Q: What does DFT (r2SCAN) give for an O atom (bonded to 2 In and 1 Ga; 3.45 Å from the defect) at an O vacancy holding two H (charge +2; as one H on metal and a hydroxyl; the missing O was bonded to 2 In and 1 Ga; nearest metals Ga at 1.9 Å, In at 2.1 Å, In at 2.2 Å, Ga at 3.2 Å and Ga at 3.2 Å) in a-InGaZnO (In:Ga:Zn = 1:3:2) (remark: such values missed their lab check; a learned potential made the glass)?
A: The nuclear quadrupole coupling constant C_Q of ¹⁷O is 4.02 MHz and the asymmetry parameter η of the electric field gradient tensor is 0.49.

Task: estimate the r2SCAN+rVV10 result for a surface Ti atom (bonded to 5 O, and to O of the adsorbate; 1.2 Å below the adsorbate-free surface's top heavy atom) beside the adsorbed product of the step MoO2Cl2 → MoO2Cl* + Cl* on TiO2(110) (rutile, clean surface) (adsorption density 0.87 nm⁻²) (remark: the product may have lower forms).
Answer: distance from Ti to its nearest bonded O neighbour 1.92 Å, Ti-O bond length (max) 2.04 Å and d(Ti–O_ads) 1.95 Å

Task: estimate the LAK on r2SCAN geometries result for a Zn atom (bonded to 4 O at 1.90 to 2.16 Å) (the higher in coupling of 2 such) in amorphous InGaZnO4 of low density (4.75 g/cm³) (defect-free, quenched sample 1) (remark: such values missed their lab check; a learned potential made the glass).
Answer: electric quadrupole interaction constant C_Q(⁶⁷Zn) 28.0 MHz

Task: estimate the r2SCAN+rVV10 result for Sn(NMe2)4 adsorbed on 4H-SiC(0001), with one OH on each top Si atom (undissociated, 1.02 molecules/nm²) (remark: not checked against measurements; an idealized termination).
Answer: energy of adsorption, negative when adsorption is favorable -0.89 eV

Task: estimate the ωB97X-D3(BJ) result for gaseous SbI3⁺ (doublet, rearranged, cation of: antimony triiodide).
Answer: Hirshfeld charge q(Sb) 0.47 e, minimum Hirshfeld charge on a single I atom 0.08 e, maximum Hirshfeld partial charge among the I atoms 0.22 e, Hirshfeld spin density on Sb 0.00, minimum Hirshfeld spin population on any I atom -0.01 and maximum Hirshfeld atomic spin population for I 0.50

Task: estimate the rev-vdW-DF2 result for atomic P on Co(0001).
Answer: shortest adsorbate-to-substrate P–Co bond distance 2.17 Å

Q: What does r2SCAN+rVV10 give for atomic O adsorbed on amorphous HfO2 with 6.7 OH per nm² (coverage 0.84 per nm²) (remark: one small patch, and a learned potential made the glass; a bond of the surface opens)?
A: The Bader net charge on the adsorbed molecule or its fragments is -0.70 e, the ΔE_vac on adsorption is 0.19 eV and the absolute Hirshfeld spin moment of the adsorbate is 0.00 Bohr magnetons.

Task: estimate the RPBE ΔSCF on r2SCAN+rVV10 geometries result for a surface Rh atom (bonded to 9 Rh, and to Cl of the adsorbate; level with the adsorbate-free surface's top heavy atom; one of 5 alike) beside reacted SiCl4 (split into Cl3Si (on Rh) and Cl (on Rh)) on bare Rh(111) (coverage 1.01 per nm²) (remark: its lab check passed, but had no case like this; other products may be lower).
Answer: Rh 3d5/2 core-level binding energy relative to EF (calibrated against one experimental peak) 306.86 eV and EB(Rh 3d5/2) − EB(substrate Rh 3d5/2) -0.36 eV